Computed values

Co$_{2}$S (space group Cmcm), at a pressure of 8 GPa | vdW-DF2 | average DOS within approximately ±0.2 eV of the Fermi level 1.119 states/eV per atom
Mg2Y3 (space group P4/mmm), at 4.5 GPa | optPBE-vdW | average DOS within approximately ±0.2 eV of the Fermi level 1.222 states/eV per atom
Rb$_{2}$TiCl$_{5}$ (space group P4/mmm) | GGA-PBEsol | average DOS within approximately ±0.2 eV of the Fermi level 0.314 states/eV per atom | spin polarization around the Fermi energy 100 % | maximum local spin moment 0.733 Bohr magnetons
Ti$_{2}$Co$_{3}$Ni$_{2}$Al$_{3}$ (space group P4mm), [100] axis strained by +4.5%, remaining dimensions unchanged | GGA-PBEsol | average DOS within approximately ±0.2 eV of the Fermi level 0.753 states/eV per atom | maximum local spin moment 0.565 Bohr magnetons | energy difference ΔE with respect to the unstrained lattice 14.22 meV per atom | axial stress under uniaxial loading (tensile positive) 8.760 GPa